Crystal	Symmetry	System	Method	Remark	Substitution energy [eV]
orthorhombic NbWSe$_4$	Pmma, #51	arsenic substitutional on selenium (As$_\text{Se}$) (next to 1 Nb and 2 W), 1 in 16	PBE+D3(BJ)	-	1.5
η2-AlCu	C2/m	Co substituting for Cu (site 3 of 3), 1 in 15	MACE-MPA-0 (machine-learned potential)	-	-0.8
tetragonal In$_3$GaTe$_4$	I$\bar{4}$2m, #121	germanium substitutional on gallium (Ge$_\text{Ga}$), 1 in 4	DFT (PBEsol)	-	0.8
trigonal TaNb$_2$C$_3$	P$\bar{3}$m1, #164	tungsten substitutional on niobium (W$_\text{Nb}$), 1 in 8	DFT (PBE)	-	1.6
Zn4Si3GeN8	P1	C substituting for N (site 6 of 8), 1 in 16	MACE-MPA-0 (machine-learned potential)	-	2.5
tetragonal TiNiSi$_4$	P4/mmm, #123	platinum substitutional on nickel (Pt$_\text{Ni}$), 1 in 4	DFT (PBEsol)	-	0.0
monoclinic YScSi$_2$O$_7$	C2, #5	aluminum substitutional on silicon (Al$_\text{Si}$), 1 in 6	PET-OMat-S (machine-learned potential)	-	1.7
δ-hafnium nitride	-	sulfur substitutional on nitrogen (S$_\text{N}$), 1 in 16	DFT (PBE)	-	2.8
MnP-type palladium monosilicide	Pnma, #62	silver substitutional on palladium (Ag$_\text{Pd}$), 1 in 16	DFT (PBEsol)	-	2.0
tetragonal ThRu$_2$Ge$_2$	I4/mmm, #139	silicon substitutional on germanium (Si$_\text{Ge}$), 1 in 10	r2SCAN+rVV10	doubtful: it includes the strain energy of another functional's geometry	-0.6
Li4Cl3Br	Cmmm	Se substituting for Br, 1 in 4	DFT (PBE)	-	2.7
In2Ga2Se3Te	P3m1	Si substituting for Ga (site 2 of 2), 1 in 8	MACE-MPA-0+D3(BJ) (machine-learned potential)	-	0.9